| crystal | symmetry | system | method | remark | result |
|---|---|---|---|---|---|
| Zr₃S₂Se₄ | P-3m1 | -2% equibiaxial strain in (0001) | r2SCAN+rVV10 | - | calculated VBM–CBM gap 0.3 eV |
| GeSi4 | I-4m2 | at 0.5 GPa | Tersoff (force field) | - | average volume per atom 20 Å³ per atom |
| Ga₂AlBSb₄ | P-42m | - | r²SCAN | - | cell parameter a 5.943 angstrom; cell parameter along the c axis 5.906 angstrom; ρ 5.288 g/cc; nearest-neighbor distance averaged over all atoms 2.470 angstrom; Ga–neighbour distance averaged over the 4 closest atoms 2.640 angstrom |
| In4PAsSb2 | Amm2 | - | HISS | - | average volume per atom 30 Å³ per atom |
| CaYSn2 | Amm2 | - | PET-OMAD-S (machine-learned potential) | - | G_VRH 24.20 GPa; polycrystalline Young's modulus (Hill) 62.95 GPa; ν_VRH 0.301; longitudinal wave velocity of the polycrystalline aggregate 3.924 km s⁻¹; S-wave velocity of the polycrystalline material 2.095 km s⁻¹; ΘD (elastic) 230.6 K |
| K6Au2Se3S | R3 | - | PBEsol | doubtful | reciprocal of the direction-averaged inverse hole effective mass 2.584 m_e |
| MoVTe₄ | P-6m2 | - | LDA | doubtful: it includes the strain energy of another functional's geometry | formation energy from the elements -0.3 eV atom⁻¹ |
| SrIn₂S₂Se₂ | Cccm | - | r²SCAN | - | electron band mass 0.26 m_e |